Computed values

Compound  Case  Method  Transition-state interatomic distance of the As–Si bond made in the reaction [Å]  d(H–H) at the TS (bond formed) [Å]  R(As-H) in the transition-state geometry, bond broken [Å]  R(Si-H) in the transition-state geometry, bond broken [Å]  Lower bound on the imaginary mode frequency at the first-order saddle point [cm-1]
hydrogen-passivated silicon (001) 2×1 surface having SB steps without rebonded edge atoms  reaction AsH3(g) + H* → AsH2* + H2(g) (exchange with a surface group; the two bonds swap partners) at a surface Si atom at a step's edge, 4.73 nm² cell  r²SCAN+rVV10  2.84  0.93  1.86  1.85  857